Experiment gives unstrained GaN (wurtzite, P63mc) an electron mass of 0.2 m_e (300 K). Within PBEsol, wurtzite GaN (+1% biaxial strain in the (0001) plane) is found to have a mean electron effective mass of 0.16 m_e.
Within SCAN, tetragonal HfZr4O10 (space group I4/mmm, #139) (-0.75% biaxial strain in the (001) plane) is found to have a mean electron effective mass of 0.82 m_e.
Within LDA, monoclinic Ge2SSe (space group P2_1/m, #11) (+3.6% biaxial strain in the (001) plane) is found to have a mean electron effective mass of 0.25 m_e.
tetragonal Cs2NaLaCl6 (space group P4/mmm, #123) (at 8 GPa) was studied in r2SCAN, where its mean electron effective mass equals 1.10 m_e.
Within GLLB-SC, BaCaOSe (space group P4/mmm) (at 3 GPa) is found to have a mean electron effective mass of 0.42 m_e.
InGa6AlN8 (space group Cm) was studied in PBEsol, where its mean electron effective mass equals 0.17 m_e.
Ba3HfTi2O9 (space group Amm2) was studied in SCAN, where its mean electron effective mass equals 0.94 m_e.
Within rSCAN, Ga6Al2P7As (space group P3m1) is found to have a mean electron effective mass of 0.30 m_e.
In the lab, SiO2 (amorphous) shows an electron mass of 0.5 m_e (film, tunnelling effective mass, thermally grown thin oxide, Fowler-Nordheim tunnelling). Within TPSS, SiO2 (space group P6222) is found to have a mean electron effective mass of 0.54 m_e.
Within LAK, trigonal Cd6S5Se (space group P3m1, #156) is found to have a mean electron effective mass of 0.17 m_e.
Within PBE+D3, Ge2SiN4 (space group Cc) (-1% biaxial strain in the (001) plane) is found to have a mean electron effective mass of 0.31 m_e.
Within PBE, BaSrZr2O6 (space group Imm2) is found to have a mean electron effective mass of 0.67 m_e.
Within PBEsol, a sheet of HfTiS6 (-2% biaxial strain in its plane) (remark: doubtful: the gap is so narrow that the bands may be inverted) is found to have a mean electron effective mass of 0.44 m_e.
Within PBEsol, tetragonal KScZr2O6 (space group I-42m, #121) (remark: doubtful) is found to have a mean electron effective mass of 1.99 m_e.
Within PBEsol, hexagonal AlN (space group P6_3/mmc, #194) (-0.75% uniaxial strain along [11-20]) (remark: doubtful) is found to have a mean electron effective mass of 0.44 m_e.
Within r2SCAN, monoclinic MgWO4 (-3% biaxial strain in the (010) plane) is found to have a mean electron effective mass of 1.76 m_e.
Within PBE, α-V2O5 (space group Pmmn) (+1% biaxial strain in the (100) plane, other dimensions held) is found to have a mean electron effective mass of 3.11 m_e.
Within PBEsol, rhombohedral MgCd3SSe3 (space group R3m, #160) (+1.8% shear strain between [1-100] and [11-20]) is found to have a mean electron effective mass of 0.10 m_e.
trigonal Ga4Te2SeS (space group P3m1, #156) was studied in PBEsol+D3(BJ), where its mean electron effective mass equals 0.11 m_e.
Within GLLB-SC, HfZr2TiO8 (space group P2) (+0.75% shear strain between [010] and [001]) is found to have a mean electron effective mass of 1.25 m_e.
Within r2SCAN, orthorhombic ScPb2NbO6 (space group Amm2, #38) (-1% biaxial strain in the (001) plane) (remark: doubtful) is found to have a mean electron effective mass of 1.01 m_e.
Within r2SCAN, vacancy-ordered double perovskite Cs2SnCl6 (space group Fm-3m, #225) is found to have a mean electron effective mass of 0.61 m_e.
Within PBEsol, a sheet of SnCdSe2 is found to have a mean electron effective mass of 0.31 m_e.
trigonal Cs2PtC2 (space group P-3m1, #164) (+4.5% uniaxial strain along [0001], other dimensions held) was studied in SCAN (remark: doubtful), where its mean electron effective mass equals 0.43 m_e.